Simulation summary

PET-MAD, on structures that it relaxed and DFT didn't gives the (112) surface of tetragonal FeRuGe3 (P-4c2) (remark: on (112), next to Fe) an activation energy for H2* dissociation (ML potential energies and geometries) of 0.23 eV and an ETS for H2 dissociation (relaxed and evaluated with an ML potential) of -0.66 eV. PET-MAD, on structures that it relaxed and DFT didn't predicts that the (311) surface of orthorhombic CoGa2 (Fddd) (remark: on (311), nearest to Co) has an activation energy for H2* dissociation (ML potential energies and geometries) of 0.03 eV, an ETS for H2 dissociation (relaxed and evaluated with an ML potential) of -0.31 eV and an E_ads(dissociated H2, adjacent fragments, MLIP//MLIP) of -0.33 eV. PET-MAD, on structures that it relaxed and DFT didn't predicts that the (110) surface of Heusler Ni2MnSn (remark: on (110), next to Mn) has an activation energy for H2* dissociation (ML potential energies and geometries) of 0.00 eV and an ETS for H2 dissociation (relaxed and evaluated with an ML potential) of -0.94 eV. PET-MAD, on structures that it relaxed and DFT didn't gives the (11-20) surface of rhombohedral MgW6O12 (R-3) (remark: on (11−20), next to O and W) an activation energy for H2* dissociation (ML potential energies and geometries) of 0.20 eV, an ETS for H2 dissociation (relaxed and evaluated with an ML potential) of -0.36 eV and an E_ads(dissociated H2, adjacent fragments, MLIP//MLIP) of -0.55 eV.